First-principles data

A neutral Sn antisite on the Se site in K$_{2}$SnSeTe (P-1) (30-atom cell, from the pure elements) was studied in PBEsol, where its formation energy E$_{f}$ equals 3.10 eV. Within SevenNet-l3i5 (machine-learned potential), Rb$_{2}$MgCdF$_{6}$ (Fm-3m) is found to have an atomic volume of 15.9 Å^3/atom. An atomically thin sheet of HfPt$_{3}$Se$_{8}$ (C2/m) (2 layers) was studied in HSE06+D3, where its ⟨d$_{NN}$⟩ equals 2.512 angstrom, its thickness between the outermost atoms equals 9.326 angstrom and its mean interlayer distance equals 5.826 angstrom. Within HSE06+D3(BJ), a neutral Mo antisite on the Ta site (site 1 of 2) in Ta$_{2}$WMoS$_{8}$ (P3m1) (48-atom cell, from the pure elements) (remark: doubtful: it includes the strain energy of another functional's geometry) is found to have a formation energy E$_{f}$ of 0.63 eV. Cd on the Na site in NaAgF$_{2}$ (P6$_{3}$/mmc) (1 in 8) was studied in r2SCAN, where its 589 nm reflectivity equals 3.041 %, its real refractive index (589 nm) equals 1.421, its k (589 nm) equals 0.032, its real refractive index (193 nm) equals 1.552 and its k (193 nm) equals 0.576. Within PBEsol, Cu$_{2}$Ga$_{2}$Se$_{3}$Te (C2) is found to have a B$_{0}$ of 67 GPa. Within vdW-DF3-opt1, a (101) slab of W$_{2}$Mo$_{5}$ (I4/mmm) (9.3 Å film) is found to have a WF of 4.16 eV. Within HSE06, a neutral W antisite on the Ta site (next to 7 Ta and 1 W) in Ta$_{5}$W$_{2}$ (R-3m) (28-atom cell, W-rich) (remark: doubtful: it includes the strain energy of another functional's geometry) is found to have a formation energy E$_{f}$ of -0.33 eV.